ScCoFeGe2 (space group I-4m2), (100) surface, 3.9 Å film; HSE06 (remark: doubtful: it includes the strain energy of another functional's geometry); surface energy 0.91 J/m2
(100)-oriented Pd5Au2Te surface (space group I4/mmm, No. 139), thickness t = 8.1 Å; r²SCAN; work function 4.94 eV
Ca2Ni4InSb3 (space group P-4m2, No. 115); r²SCAN; density of states within about 0.4 eV of the Fermi level 0.531 states/eV per atom
Au2InBi (space group P-6m2, No. 187); r2SCAN+SOC; volume 24.0 Å³/atom
(010)-oriented Ti3Ir2NiInAl2 surface (space group Amm2, No. 38), thickness t = 12.5 Å; GGA-PBEsol; surface energy 2.80 J/m2
Y6PAs5 (space group C2/m, No. 12), V_As× defect (site 3 of 3), 36-atom supercell; r²SCAN; density of states within about 0.4 eV of the Fermi level 0.175 states/eV per atom
MgY2ScC (space group P4/mmm), neutral C vacancy, 30-atom cell; GGA-PBEsol; density of states within about 0.4 eV of the Fermi level 0.921 states/eV per atom
D019 WIr3 (space group P63/mmc, No. 194); r²SCAN; elastic constant C33 725.6 GPa; elastic constant C44 184.8 GPa; Poisson's ratio (Hill average) 0.265; longitudinal speed of sound in a polycrystal 5.513 km/s; transverse speed of sound in a polycrystal 3.116 km/s; elastic Debye temperature 423.7 K
Cu6GaSn (space group P-6m2, No. 187); MACE-MPA-0 (machine-learned potential); volume 13.6 Å³/atom
(10-10)-oriented Mn2Fe3Al4 surface (space group P-3m1, No. 164), thickness t = 7.1 Å; GGA-PBEsol; surface energy 2.32 J/m2
ordered Sr0.5Ca1.5GeS4 (space group C2, No. 5); PET-OMat-S (machine-learned potential); volume 26.1 Å³/atom
KBaCoH6 (space group F-43m, No. 216), V_H× defect, 36-atom supercell; r²SCAN; mean outward shift of the defect site's first shell of neighbours 0.049 Å; largest shift of a host atom 0.115 Å
LaIrCu (space group C2/m, No. 12), H_i× defect, 36-atom supercell; r²SCAN; density of states within about 0.4 eV of the Fermi level 0.486 states/eV per atom
Al3B5N5P3 (space group Cm, No. 8), freestanding sheet, 2 layers thick; HSEsol (remark: doubtful: the cell may not be fully relaxed); electron affinity 3.95 eV
(010)-oriented NbCuSn surface (space group Pnma, No. 62), thickness t = 7.8 Å; r²SCAN; mean distance to the nearest neighbour 2.548 Å; distance between the film's outermost nuclei 6.326 Å; shortest distance between two atoms 2.439 Å
LiNb4O6 (space group Pmmm, No. 47), V_Nb× defect (site 1 of 3), 33-atom supercell; HSEsol; density of states within about 0.4 eV of the Fermi level 0.188 states/eV per atom